Computed values

When hexagonal HfSTe (space group P6̄m2, No. 187) is calculated with DFT (PBEsol), the density of states within about 0.2 eV of the Fermi level is 0.454 states/eV per atom.
We ran optB88-vdW on Mo2Ag2Cu (space group I4mm) (at 12 GPa) and found that its volume is 14.6 Å³ per atom.
When hexagonal LiAgTe (space group P6̄m2, No. 187) is calculated with vdW-DF3-opt2, the lowest optical phonon at the zone centre (negative if imaginary) is -60.36 cm⁻¹.
We ran optPBE-vdW on cubic La₃GaC (space group Pm3̄m, No. 221) and found that its formation energy is -0.33 eV per atom.
When orthorhombic NbMoRuPt (space group Pmmm, No. 47) is calculated with DFT-LDA, the density of states within about 0.2 eV of the Fermi level is 0.759 states/eV per atom and the mean Fermi velocity is 5.650 10⁵ m/s.
When MgCd3Te2S2 (space group Fmm2) is calculated with GW (G0W0 from PBEsol), the calculated band gap is 1.65 eV.
When Ti3Mn (space group Immm) (at 1.5 GPa) is calculated with r2SCAN meta-GGA, the longest distance from Ti to its first shell of neighbours is 3.037 Å and the change in volume is -1.018 %.
When hexagonal RbScO₂ (space group P6₃/mmc, No. 194) is calculated with HSE06 hybrid DFT, the lattice constant a is 3.250 Å, the lattice constant c is 12.78 Å, the density is 4.614 g/cm³, the mean distance to the nearest neighbour is 2.328 Å, the shortest distance from Sc to its first shell of neighbours is 2.159 Å and the longest distance from Sc to its first shell of neighbours is 2.159 Å. In the lab, it shows a = 3.25, c = 12.79 Å (β, X-ray diffraction).
When monoclinic Rb₂KTlI₄ (space group P2/m, No. 10) is calculated with WC, the calculated smallest direct gap is 3.420 eV.
We ran HSE06+D3 on rhombohedral beryllium telluride (space group R3̄m, No. 166) and found that its lattice constant a is 6.792 Å, its lattice constant b is 3.922 Å, its lattice constant c is 7.370 Å, its density is 4.856 g/cm³, its mean distance to the nearest neighbour is 2.437 Å and its mean distance from Te to its 4 nearest neighbours is 2.453 Å. Experimentally, BeTe (F-43m) has a density of 5.09 g/cm³.
We ran PET-OMAD-S (machine-learned potential) on MgCdHg2S4 (space group I-42m) (remark: without LO-TO splitting) and found that its highest zone-center phonon is 334 cm⁻¹.
When α-AuO₂F₆ (under 1 GPa) is calculated with r²SCAN+D3(BJ), the magnetic moment is 0.11 μB per atom.
We ran DFT (PBEsol) on cubic ZrNi₄Sn (space group F4̄3m, No. 216) (remark: without LO-TO splitting) and found that its highest zone-center phonon is 356 cm⁻¹.
When AgSbS (space group C2/m) (at 3 GPa) is calculated with r2SCAN meta-GGA, the volume is 22.6 Å³ per atom.
When monoclinic ScSbSe₃ (space group P2₁/m, No. 11) is calculated with TASK, the electron effective mass is 0.72 electron masses.
We ran DFT (PBEsol) on tetragonal Ca₃MgAg₂ (space group P4/mmm, No. 123) and found that its density of states within about 0.2 eV of the Fermi level is 0.810 states/eV per atom, its shear modulus (Hill average) is 14.90 GPa, its Young's modulus (Hill average) is 38.96 GPa, its elastic constant C11 is 54.54 GPa, its elastic constant C12 is 23.24 GPa and its elastic constant C13 is 28.02 GPa.
We ran LDA+U on tetragonal LuCuOTe (space group P4/nmm, No. 129) and found that its electron effective mass is 0.93 electron masses.
When trigonal Ba₃SrTa₂O₉ (space group P3̄m1, No. 164) (+2% (0001) biaxial strain) is calculated with r2SCAN meta-GGA, the strain normal to the (0001) plane is -2.302 %.
When trigonal Ti₃MoAl₂ (space group P3̄m1, No. 164) is calculated with PET-MAD-S 1.6 (machine-learned potential), the shear modulus (Hill average) is 62.63 GPa, the Young's modulus (Hill average) is 162.0 GPa, the elastic constant C11 is 226.1 GPa, the elastic constant C12 is 95.88 GPa, the elastic constant C13 is 72.82 GPa and the elastic constant C33 is 242.9 GPa.
We ran MACE-MPA-0 (machine-learned potential) on MgCu2Al3 (space group P4/mmm) (remark: doubtful: it relaxed to a cell whose proportions differ from the given one's by over 8%) and found that its formation energy is -0.11 eV per atom.
When tetragonal CaCu₂SiS₄ (space group I4̄2m, No. 121) is calculated with r2SCAN meta-GGA, the calculated smallest direct gap is 2.302 eV.
We ran r2SCAN meta-GGA on Mg4SSe3 (space group Amm2) and found that its formation energy is -1.51 eV per atom.
We ran r2SCAN meta-GGA on rhombohedral AuGaS₂ (space group R3̄m, No. 166) (cell parameters taken from AuAlS₂) and found that its mean distance to the nearest neighbour is 2.310 Å and its mean distance from the Ga site to its 6 nearest neighbours is 2.418 Å.
When cubic SrCaAuSb (space group F4̄3m, No. 216) (+0.75% uniaxial strain parallel to [100]) is calculated with DFT (PBEsol), the volume is 27.3 Å³ per atom.